crystal; space group; case; method; remark; result
amorphous indium-gallium oxide (2:1 In:Ga); -; O atom (neighbours Ga at 1.87 Å (which has 4 O), Ga at 1.95 Å (4 O), Ga at 1.97 Å (5 O), In at 2.44 Å (6 O)), quenched structure 7, no defects, broadening of 1 eV, energy axis shifted so the ZnO peak matches experiment; r2SCAN with half a core hole; "such values missed their lab check; a learned potential made the glass"; "onset of the O K-edge absorption (where the cross-section reaches 0.25 Mb) 532.92 eV; centroid of the O K-edge absorption (over 528 to 548 eV) 539.24 eV; peak energy of the O K-edge absorption (1st of 3 peaks) 535.3 eV; peak energy of the O K-edge absorption (2nd of 3 peaks) 538.8 eV; peak energy of the O K-edge absorption (3rd of 3 peaks) 540.3 eV"
gaseous PhSH; -; name: benzenethiol; binary-encounter-Bethe (BEB) theory on G0W0 levels//ωB97X-D3(BJ); not checked against measurements; electron energy at the peak of the ionization cross section 69 eV
pristine β-Si3N4(0001); -; "surface Si atom (bonded to 3 N, and to O of the adsorbate; 0.3 Å below the adsorbate-free surface's top heavy atom; Si-N 1.61 to 1.78 Å, Si-adsorbate O 1.83 Å) beside intact adsorbed hexafluoroacetylacetone (enol), adsorbate coverage of 0.67 per nm²"; HSE06 ΔSCF on r2SCAN+rVV10 geometries; "its lab check passed, but had no case like this; the surface is metastable, as it has a lower form; at best metastable, as a reacted form is lower"; "core-level Si 2p3/2 binding energy (from the vacuum level of the adsorbate-free surface, calibrated to one measured line) 107.42 eV; core-level Si 2p3/2 binding-energy shift (relative to the substrate's own line) 0.61 eV"
α-quartz GeO2; P3121; vacancy of Ge, net spin 0 μB at charge 0 and 1 μB at charge -1, in a metastable form at charge 0; r²SCAN; "it has rearranged away from the named sites; one charge is never the lowest (negative U)"; "mass-weighted displacement ΔQ between the charge states (0/-1) 18.15 amu^½ Å; largest displacement of an atom between the charge states (0/-1) 1.70 Å"
elementary step RuCl4* → RuCl3* + Cl* on RuSi(110) (CsCl structure, Ru/Si termination) precovered with 6.2 Cl nm⁻²; -; lateral cell area: 0.97 nm²; harmonic transition-state theory on rev-vdW-DF2; "this method missed its lab check on clean surfaces' barriers; the surface itself rearranges; the layer rearranges into a higher form than its reference, and a lower one may exist; an adsorbed state may be short-lived; the saddle has no imaginary mode on a rigid slab; the search may have missed a lower arrangement of the layer; may be too fast, as any rise to the separated fragments isn't counted"; "log10 of the forward rate constant in s⁻¹ (200 °C) 11.2; log10 of the forward rate constant in s⁻¹ (300 °C) 11.5; log10 of the forward rate constant in s⁻¹ (400 °C) 11.7"
the transition state of the gas-phase protolysis SiH(CH3)(OH)2 + H2O → SiH(OH)3 + CH4; -; singlet path; ωB97X-D3(BJ); -; "magnitude of the imaginary frequency 1314 cm-1; Si-H distance (additional bond between the two reactants) 1.81 Å; Si-H Mayer bond order (additional bond between the two reactants) 0.15; total Hirshfeld charge on the first reactant's atoms -0.01 e"
α-cristobalite SiO2(101) slab with single (Q3) silanols at a coverage of 4.9 nm⁻²; -; "surface O atom (bonded to H and Si, and to V of the adsorbate; 0.2 Å below the adsorbate-free surface's top heavy atom) beside the adsorbed product of the step O-VOCl2* + H → O-VOCl* + HCl (earlier: VOCl3 binds at O-H and loses Cl as HCl), adsorbate coverage of 0.61 per nm²"; HSE06 ΔSCF on r2SCAN+rVV10 geometries; "its lab check passed, but had no case like this; the product may have lower forms"; "core-level O 1s binding energy (from the vacuum level of the adsorbate-free surface, calibrated to one measured line) 539.99 eV; core-level O 1s binding-energy shift (relative to the substrate's own line) 2.04 eV"
ferroelectric orthorhombic (Pca2_1) ZrO2 with 1.56% uncompensated oxygen vacancies (per O site); -; (111) film strained -2% biaxially, Zr32O63 model cell, polarization reversed uniformly by way of the tetragonal structure; r²SCAN; not checked against measurements; "switching barrier 29.2 meV per formula unit; energy of the reversed state relative to the start, with the dopants left in place -2.0 meV per formula unit; spontaneous polarization (half the charge switched along c) 56.6 μC/cm²"